Q: What does SOGGA give for In2Ga2AsSb3 (Pm, #6)?
A: The volume per atom is 29.5 Å³ per atom.

Q: What does PET-MAD-S 1.6 (machine-learned potential) give for InBN2 (P-4m2)?
A: The shear modulus (VRH average) is 101.1 GPa, the Young's modulus (Voigt–Reuss–Hill average) is 263.2 GPa, the c11 is 384.8 GPa, the c12 is 73.37 GPa, the c13 is 164.9 GPa and the c33 is 445.1 GPa.

Q: What does SevenNet-0 (machine-learned potential) give for K2TlCl3 (Immm, #71) (+1.5% biaxial (100) strain at constant perpendicular cell length) (remark: without LO-TO splitting)?
A: The maximum zone-center phonon frequency (no LO-TO splitting) is 125 cm-1.

Q: What does hybrid DFT (HSE06) give for Ce4Mn4SiGe3 (I4mm, #107) (at 20 gigapascals)?
A: The volume per atom is 16.2 Å³ per atom.

Task: estimate the hybrid DFT (HSE06) result for Ga2Al2As3Sb (Cmm2).
Answer: lattice parameter a 8.206 Å, cell parameter along the b axis 8.212 Å, c lattice constant 5.800 Å, density 4.587 g/cm3, mean nearest-neighbour (NN) spacing 2.497 Å and average distance from As to its 4 nearest neighbors 2.486 Å

Task: estimate the DFT (LDA) result for MgSiO3 post-perovskite (sheared by +3.38% between the [010] and [100] axes).
Answer: strain energy Es 2.559 meV/atom and shear stress 3.022 GPa

Task: estimate the G0W0+BSE result for CClN (Pmmn, #59) (at 3 gigapascals).
Answer: refractive index n at 589 nm with electron-hole interaction 1.720

Q: What does PET-OMat-S (machine-learned potential) give for MgZr6Al (P4/mmm, #123)?
A: The c44 is 52.79 GPa, the VRH Poisson's ratio is 0.281, the speed of sound (longitudinal, polycrystalline) is 4.989 km s⁻¹, the aggregate shear-wave velocity VS is 2.753 km s⁻¹ and the elastic Debye temperature θD is 327.3 K.